Simulation summary

DFT-PBEsol gives cubic BP (+1.5% shear, axes [001] and [110]) an E(ε) − E(0) of 1.521 meV/atom and a τ of 2.822 GPa.